First-principles data

Q: What does HSE06 give for tetragonal ordered Hg$_{0.2}$Zn$_{0.8}$Te (space group I$\bar{4}$m2, no. 119)?
A: The calculated electronic band gap is 1.53 eV.

Q: What does PBEsol give for Ca2AgO6I (space group R3)?
A: The modulus of rigidity (Hill average) is 25.92 GPa, the Young's modulus (Voigt–Reuss–Hill average) is 67.42 GPa, the stiffness matrix element C11 is 157.1 GPa, the stiffness matrix element C12 is 94.85 GPa and the stiffness matrix element C13 is 31.04 GPa.

Task: estimate the r2SCAN+SOC result for monoclinic ordered Hf$_{0.5}$Ti$_{1.5}$C (space group Pm, no. 6).
Answer: density of states within about 0.2 eV of the Fermi energy 0.628 states/eV per atom

Q: What does MS-PBEl give for orthorhombic Mo$_{2}$Si$_{3}$Ti (space group Amm2, no. 38) (-0.75% uniaxial strain along [010])?
A: The volume is 14.2 Å³/atom.

Q: What does r2SCAN+D3(BJ) give for 1T-Se$_{2}$Ti (-1.2% uniaxial strain along [1-100])?
A: The ⟨ε$_{⊥}$⟩ is 0.278 %.

Task: estimate the MACE-MPA-0+D3(BJ) (machine-learned potential) result for Hg6BeS2Se5 (space group R3m).
Answer: minimum optical phonon frequency ω$_{min}$ at the Γ point (imaginary modes negative) 11.90 1/cm

Task: estimate the r2SCAN result for monoclinic Br$_{3}$MgPZn$_{2}$ (space group Pm, no. 6) (on the lattice of CdZn2PBr3) (remark: without LO-TO splitting).
Answer: highest optical phonon frequency at Γ 396 1/cm

Q: What does r2SCAN give for orthorhombic ordered Ga$_{0.5}$Al$_{0.5}$As$_{0.5}$Sb$_{0.5}$ (space group Pmc2$_{1}$, no. 26) (+1% biaxial strain in the (100) plane, other dimensions held)?
A: The minimum optical phonon frequency ω$_{min}$ at the Γ point (imaginary modes negative) is 55.56 1/cm.

Q: What does HSE06 give for Cd2BeS2Te (space group I-4m2)?
A: The ΔE$_{f}$ is -0.67 eV per atom.

Task: estimate the HSE06 result for NiAu2Zn (space group I-4m2).
Answer: calculated electronic band gap 0.00 eV

Task: estimate the LDA result for orthorhombic ordered Cs$_{0.5}$Li$_{0.5}$TaO$_{3}$ (space group Pmm2, no. 25) (remark: doubtful: it includes the strain energy of another functional's geometry).
Answer: ΔE$_{f}$ -2.91 eV per atom

Q: What does rVV10 give for SnCl3 (space group C2/m) (remark: without LO-TO splitting)?
A: The highest optical phonon frequency at Γ is 352 1/cm.